First-principles data

## H interstitial in a stack of monoclinic ZrO₂(010) between two TiN(001) electrodes, 1.9 angstrom from the electrode's outer atomic plane at interface no. 1, 9.2×10¹³ per square centimetre
LAK results
remark: one site in one model; the defect moves or rebonds away from this site; not checked against measurements
formation energy at the metal gate Fermi level, chemical potential from H₂ molecules: -0.28 eV

## Al-for-W substitution in a metal-insulator-metal structure (W(110) electrodes, amorphous SiO₂, 1.8 excess O per nm²), in the interfacial atomic layer of the electrode at interface 1, 2 O and 8 W nearest neighbours, areal density 8.8×10¹³ cm⁻²
LAK results
remark: one site in one model; not checked against measurements
formation energy at the electrode's Fermi level (against fcc Al and bcc W): -0.67 eV

## TiN(001)/a-Al₂O₃/TiN(001) stack with an interstitial O, 1.9 angstrom from the electrode's outer atomic plane at interface no. 1, 8.6×10¹³ per square centimetre
HSE results
remark: one site in one model; the defect moves or rebonds away from this site; includes a wider rearrangement of the stack; not checked against measurements
formation energy at the metal gate Fermi level, chemical potential from O₂ molecules: -5.04 eV

## N replacing O in the TaN(001) / a-HfO₂ / TaN(001) stack, in amorphous HfO₂, 8.2 Å from the outermost electrode layer at interface 1, site with 3 Hf nearest neighbours, areal density 8.0×10¹³ cm⁻²
r²SCAN results
remark: one site in one model; not checked against measurements
ΔEf at the gate-electrode Fermi level, N₂ and O₂ molecules as references: 3.08 eV

## V_O in a TiN(001)/a-HfO₂/TiN(001) stack, in amorphous HfO₂, 7.2 Å from the outermost electrode layer at interface 2, site with 3 Hf nearest neighbours, areal density 8.6×10¹³ cm⁻²
LAK results
remark: one site in one model; only metastable here; includes a wider rearrangement of the stack; not checked against measurements
formation energy at the metal gate Fermi level, chemical potential from O₂ molecules: 6.39 eV
O scavenging energy with the electrode interior taking up this site's O interstitially (negative = energy gain): 8.29 eV
E_scav(O), this site → pre-existing V_N in the electrode (negative = exothermic): 1.87 eV
reaction energy for moving this site's oxygen atom to the nearer interface (negative = exothermic): 1.44 eV

## a Ta vacancy in a stack of amorphous Al2O3 between TaN(001) electrodes with 4.8 more O per nm², in the electrode's outer plane at interface 1, at a site bonded to 5 N + 1 O, 8.0×10¹³ per cm²
GGA-PBEsol results
remark: one site in one model; not checked against measurements
formation energy at the electrode's Fermi level (against bcc Ta): 1.53 eV

## Cl replacing O in the Ti₃AlC(001) / a-HfO₂ / Ti₃AlC(001) stack, at interface 1, 1.9 Å away from the last atomic plane of the electrode, bonded to 1×Al and 2×Hf, 7.2×10¹³ cm⁻²
GGA-PBEsol results
remark: one site in one model; includes a wider rearrangement of the stack; not checked against measurements
ΔEf at the gate-electrode Fermi level, Cl₂ and O₂ molecules as references: 3.84 eV

## an O vacancy in a stack of orthorhombic Hf0.5Zr0.5O2 between TiN(111) electrodes with 5.6 more O per nm², 4.1 Å from the electrode's outer plane at interface 1, in the orthorhombic Hf0.5Zr0.5O2, at a site bonded to 2 Hf + 2 Zr, 6.3×10¹³ per cm²
r²SCAN results
remark: one site in one model; not checked against measurements
formation energy at the metal gate Fermi level, chemical potential from O₂ molecules: 6.12 eV
O scavenging energy with the electrode interior taking up this site's O interstitially (negative = energy gain): 7.25 eV
E_scav(O), this site → pre-existing V_N in the electrode (negative = exothermic): 1.19 eV
reaction energy for moving this site's oxygen atom to the nearer interface (negative = exothermic): 1.50 eV

## F on O's site in a stack of amorphous HfO2 between Pt(111) electrodes, 2.7 Å from the electrode's outer plane at interface 1, at a site bonded to 2 Hf + 1 Pt, 9.9×10¹³ per cm²
HSE results
remark: one site in one model; run without spin; not checked against measurements
ΔEf at the gate-electrode Fermi level, F₂ and O₂ molecules as references: -0.87 eV

## interstitial H in a stack of monoclinic HfO2(010) between Mo(110) electrodes with 5.6 more O per nm², in monoclinic HfO₂, 4.1 Å from the outermost electrode plane at interface 1, 9.4×10¹³ cm⁻²
HSE results
remark: one site in one model; the defect moves or rebonds away from this site; only one void was searched; not checked against measurements
formation energy at the metal gate Fermi level, chemical potential from H₂ molecules: 0.99 eV

## O interstitial in a metal–insulator–metal stack of amorphous Al₂O₃ with Mo(110) electrodes, distance 3.8 Å to the electrode's outermost atomic plane, interface 1, in the a-Al₂O₃ layer, 8.9×10¹³ cm⁻²
r²SCAN results
remark: one site in one model; includes another atom's leaving its site; includes a wider rearrangement of the stack; only one void was searched; not checked against measurements
formation energy at the metal gate Fermi level, chemical potential from O₂ molecules: -2.82 eV

## N-for-O substitution in a metal-insulator-metal structure (W(001) electrodes, orthorhombic Hf₀.₅Zr₀.₅O₂), at interface 1, 1.9 Å away from the last atomic plane of the electrode, bonded to 2×Hf and 1×W, 7.5×10¹³ cm⁻²
LAK results
remark: one site in one model; not checked against measurements
ΔEf at the gate-electrode Fermi level, N₂ and O₂ molecules as references: 2.85 eV

## C substituting for O in a W(110)/monoclinic HfO₂(010)/W(110) stack, at interface 1, 1.4 Å away from the last atomic plane of the electrode, bonded to 1×Hf and 2×W, 9.4×10¹³ cm⁻²
HSE results
remark: one site in one model; the defect moves or rebonds away from this site; includes a wider rearrangement of the stack; not checked against measurements
energy of formation with respect to graphite and isolated O₂ molecules, with the Fermi level set by the electrode: 3.23 eV

## O vacancy in a stack of amorphous HfO2 and amorphous SiO2 between TiN(001) electrodes with 1.7 more O per nm², 4.5 Å from the electrode's outer plane at interface 1 (with the amorphous HfO2), in the amorphous HfO2, at a site bonded to 3 Hf, 8.6×10¹³ per cm²
HSE results
remark: one site in one model; only metastable here; not checked against measurements
formation energy at the metal gate Fermi level, chemical potential from O₂ molecules: 6.61 eV
O scavenging energy with the electrode interior taking up this site's O interstitially (negative = energy gain): 8.24 eV
E_scav(O), this site → pre-existing V_N in the electrode (negative = exothermic): 2.63 eV
reaction energy for moving this site's oxygen atom to the nearer interface (negative = exothermic): 2.10 eV

## Ru vacancy in a stack of amorphous HfO2 between Ru(0001) electrodes, in the interfacial atomic layer of the electrode at interface 1, 1 Hf and 9 Ru nearest neighbours, areal density 10.5×10¹³ cm⁻²
LAK results
remark: one site in one model; not checked against measurements
formation energy at the electrode's Fermi level (against hcp Ru): 1.25 eV

## substitutional F_O in the a-SiO₂-based stack between Ru(0001) electrodes, O excess 1.1 nm⁻², at interface 1, 2.4 Å away from the last atomic plane of the electrode, bonded to 1×Ru and 1×Si, 10.5×10¹³ cm⁻²
r²SCAN results
remark: one site in one model; not checked against measurements
ΔEf at the gate-electrode Fermi level, F₂ and O₂ molecules as references: -0.74 eV

## O interstitial in a metal–insulator–metal stack of amorphous Al₂O₃ with Ru(0001) electrodes, 1.4 angstrom from the electrode's outer atomic plane at interface no. 2, 10.5×10¹³ per square centimetre
GGA-PBEsol results
remark: one site in one model; not checked against measurements
formation energy at the metal gate Fermi level, chemical potential from O₂ molecules: -2.99 eV

## interstitial H atom in a stack of amorphous Al₂O₃ between two W(110) electrodes, with 6.2 excess O atoms per nm², distance 8.6 Å to the electrode's outermost atomic plane, interface 1, in the a-Al₂O₃ layer, 8.8×10¹³ cm⁻²
HSE results
remark: one site in one model; a lone defect's would differ; only one void was searched; not checked against measurements
formation energy at the metal gate Fermi level, chemical potential from H₂ molecules: -0.63 eV

## V_O in a TiN(001)/a-Ta₂O₅/TiN(001) stack, in amorphous Ta₂O₅, 5.1 Å from the outermost electrode layer at interface 1, site with 3 Ta nearest neighbours, areal density 8.6×10¹³ cm⁻²
r²SCAN results
remark: one site in one model; includes a wider rearrangement of the stack; not checked against measurements
formation energy at the metal gate Fermi level, chemical potential from O₂ molecules: 6.01 eV
energy change for transferring the O from this site into the electrode in place of an inner N, which shifts towards or into the interface (negative when favourable): 6.50 eV
E_scav(O), this site → pre-existing V_N in the electrode (negative = exothermic): 1.29 eV
reaction energy for moving this site's oxygen atom to the nearer interface (negative = exothermic): 2.62 eV

## substitutional Cl_O in the a-SiO₂-based stack between TaN(001) electrodes, O excess 4.0 nm⁻², at interface 1, 2.5 Å away from the last atomic plane of the electrode, bonded to 1×Si and 1×Ta, 8.0×10¹³ cm⁻²
LAK results
remark: one site in one model; not checked against measurements
ΔEf at the gate-electrode Fermi level, Cl₂ and O₂ molecules as references: 2.86 eV

## O interstitial in a metal–insulator–metal stack of amorphous Al₂O₃ with Pt(111) electrodes, 1.5 angstrom from the electrode's outer atomic plane at interface no. 2, 9.9×10¹³ per square centimetre
LAK results
remark: one site in one model; includes a wider rearrangement of the stack; run without spin; not checked against measurements
formation energy at the metal gate Fermi level, chemical potential from O₂ molecules: -1.21 eV